Calculated properties

crystal; case; functional; remark; core-level Cl 2p3/2 binding-energy shift (relative to Cl bonded to Si in gaseous SiMe2Cl2) [eV]
hydroxyl-covered monoclinic HfO2(-111) with OH densities of 2.3 nm⁻² (terminal) and 2.3 nm⁻² (bridging); "Cl atom (bonded to Si; accepting an H bond from O) of intact adsorbed SiMe2Cl2, adsorbed at an areal density of 0.76/nm²"; PBEsol ΔSCF on r²SCAN+rVV10 geometries; "not checked against measurements; partly dissociated, with a bond stretched by over 18%; at best metastable, as a reacted form is lower"; -1.69